We ran DFT-PBEsol on Hg₃SeTe₂ (space group P3̄m1, #164) and found that its density ρ is 10.07 g/cm3, its avg. NN distance rNN is 2.928 Å, its a is 4.165 Å, its unit cell dimension c is 10.27 Å and its Hg-site bond length averaged over the 6 nearest neighbours is 2.953 Å. When tetrairon mononitride (space group Pm3̄m, #221) (+0.5% uniaxial strain along [001]) is calculated with DFT-PBEsol, the density ρ is 7.767 g/cm3 and the average transverse strain is -0.139 %. Measurements on unstrained Fe4N (roaldite, γ', Pm-3m) find a density of 7.21 g/cm³. When SrLi₃AuSb₂ (space group R3m, #160) is calculated with DFT-PBEsol, the density ρ is 6.001 g/cm3, the avg. NN distance rNN is 2.789 Å, the a is 4.623 Å, the unit cell dimension c is 24.62 Å and the average first-shell bond length around the Li site is 2.926 Å. We ran DFT-PBE on Be₅Pd (space group F4̄3m, #216) (+0.5% biaxial strain in the (110) plane) and found that its density ρ is 4.644 g/cm3, its avg. NN distance rNN is 2.239 Å, its shortest Be nearest-neighbour distance is 2.111 Å, its maximum first-shell bond length around beryllium is 2.606 Å and its (110) out-of-plane strain is -0.183 %. Measurements on unstrained Be5Pd (phase not stated) find a density of 4.67 g/cm³ (X-ray density). When InLiO (space group P4/mmm, #123) is calculated with DFT-PBEsol, the density ρ is 5.772 g/cm3, the avg. NN distance rNN is 2.149 Å, the a is 2.983 Å, the unit cell dimension c is 4.454 Å and the Li-site bond length averaged over the 2 nearest neighbours is 2.109 Å. When TaWC2 (space group P-3m1) is calculated with DFT-PBEsol, the density ρ is 14.81 g/cm3, the avg. NN distance rNN is 2.216 Å, the a is 2.975 Å, the unit cell dimension c is 5.688 Å and the W-site bond length averaged over the 6 nearest neighbours is 2.202 Å. When Sn₃Sb (space group Pmmm, #47) is calculated with DFT-PBEsol, the density ρ is 7.070 g/cm3, the avg. NN distance rNN is 3.039 Å, the a is 4.234 Å, the unit cell dimension b is 4.360 Å, the unit cell dimension c is 6.081 Å and the Sn-site bond length averaged over the 6 nearest neighbours is 3.039 Å. When cubic cesium lead tribromide is calculated with DFT-PBEsol, the density ρ is 4.736 g/cm3, the avg. NN distance rNN is 3.184 Å, the a is 5.880 Å and the Br-site bond length averaged over the 2 nearest neighbours is 2.940 Å. In experiments on it, a = 5.874 Å (perovskite, high-temperature form). In experiments on CsPbBr3 (orthorhombic, Pnma), the density is 4.86 g/cm³. We ran DFT-PBEsol on CsKSn₂Cl₆ (space group P4/mmm, #123) and found that its density ρ is 3.120 g/cm3, its avg. NN distance rNN is 2.963 Å, its a is 5.488 Å, its unit cell dimension c is 10.99 Å and its K-site bond length averaged over the 12 nearest neighbours is 3.844 Å. When LiCa₂BiO₄ (space group P4/mmm, #123) is calculated with DFT-PBE, the density ρ is 4.974 g/cm3, the avg. NN distance rNN is 2.243 Å, the a is 4.285 Å, the unit cell dimension c is 6.548 Å and the Bi-site bond length averaged over the 4 nearest neighbours is 2.142 Å. When iron palladium (space group P6̄m2, #187) is calculated with DFT-PBEsol, the density ρ is 10.20 g/cm3, the avg. NN distance rNN is 2.635 Å, the a is 2.673 Å, the unit cell dimension c is 4.272 Å and the Fe-site bond length averaged over the 12 nearest neighbours is 2.654 Å. When SnMoS₃Se (space group P3m1, #156) is calculated with PBE+D3(BJ), the density ρ is 5.367 g/cm3, the avg. NN distance rNN is 2.528 Å, the a is 3.373 Å, the unit cell dimension c is 12.24 Å and the Sn-site bond length averaged over the 6 nearest neighbours is 2.628 Å.